Crystal; Symmetry; Case; Functional; Remark; Result; measured
AgLi5Cl6; No. 164; -1.5% uniaxial strain along [1-100]; PBEsol; -; volume 16.8 A^3/atom; -
TaNbTi2Si4; No. 47; +1.6% biaxial strain in the (010) plane; PET-OMAD-S (machine-learned potential); -; volume 15.2 A^3/atom; -
HfTaSi; Ima2; -; PBEsol; -; density of states N(E) averaged over approximately EF ± 0.2 eV 0.529 states/eV per atom; -
manganese tetraboride (MnB4); No. 58; spins alternating (110) planes; PBE; -; "volumetric mass density 4.484 g cm⁻³; average nearest-neighbour interatomic distance 1.776 Å"; MnB4 (monoclinic): density = 4.45 g/cm³ (theoretical density)
ZrSi7C8; No. 156; -; MACE-MPA-0 (machine-learned potential); -; volume 11.2 A^3/atom; -
Au2WS4; Ima2; -; rev-vdW-DF2; -; "volumetric mass density 7.412 g cm⁻³; average nearest-neighbour interatomic distance 2.274 Å; a-axis lattice constant 7.946 Å; cell length b 7.796 Å; c-axis length 10.21 Å"; -
theta-CuGa2; -; -; r2SCAN; doubtful: it includes the strain energy of another functional's geometry; formation energy from the elements 0.04 eV atom⁻¹; -
ReSSe; No. 187; -; LDA; -; density of states N(E) averaged over approximately EF ± 0.2 eV 0.792 states/eV per atom; -
CaFeOs2C4; Cmcm; -; PBE; -; formation energy from the elements 0.78 eV atom⁻¹; -
Ruddlesden-Popper Sr2ZrO4; I4/mmm; -; CHGNet 0.3.0 (machine-learned potential); -; volume 16.0 A^3/atom; -
P2O3; Fd-3m; -; HSE06@PBE; -; computed band gap 5.45 eV; -
LiAgCl2; No. 166; +1% uniaxial strain along [0001]; PBEsol; -; softest optical mode frequency at q = 0 (negative if unstable) 82.34 cm-1; -
Co2Pb3Si4O14; No. 5; -; r2SCAN; -; largest atomic spin magnetic moment 2.930 μB; -
Pb2CaSrO6; No. 121; -; LDA; -; computed band gap 0.20 eV; -
NiFe11; No. 187; -; PET-OMat-S (machine-learned potential); -; "GH 123.1 GPa; E_VRH 295.0 GPa; elastic stiffness coefficient c11 344.6 GPa; elastic stiffness coefficient c12 76.99 GPa; elastic stiffness coefficient c13 65.09 GPa; elastic stiffness coefficient c33 363.6 GPa"; -
Mo2WSi6; No. 21; +2% uniaxial strain along [100], other dimensions held; PBEsol; -; softest optical mode frequency at q = 0 (negative if unstable) 167.9 cm-1; -
NbHfEuKO6; No. 216; -; LAK; -; magnetic moment per atom 0.70 μ_B/atom; -
PbTi2Ba3O9; No. 65; -; PBE; -; effective mass of electrons 0.47 mₑ; -
BiAg5S4Cl2; No. 38; -; MACE-MPA-0 (machine-learned potential); -; compression modulus 33 GPa; -
TaPb2BiO6; No. 38; -; r2SCAN+rVV10; doubtful: it relaxed to a cell whose proportions differ from the given one's by over 8%; computed band gap 1.85 eV; -
MgPb2O3; P4mm; -; LDA; doubtful; effective mass of electrons 0.41 mₑ; -
GeSi2N4; Cc; +2% biaxial strain in the (001) plane, other dimensions held; HSE06@PBE; -; computed lowest direct band-gap energy E_dir 4.454 eV; -
Zn2PBr; -; sheet, +1.5% uniaxial strain along a shortest lattice vector; PBEsol; -; "strain energy per atom 1.151 meV atom⁻¹; uniaxial membrane stress (negative in compression) 0.788 N/m"; -
AlGa5N6; No. 156; -; PBE0@PBE; -; computed lowest direct band-gap energy E_dir 4.143 eV; -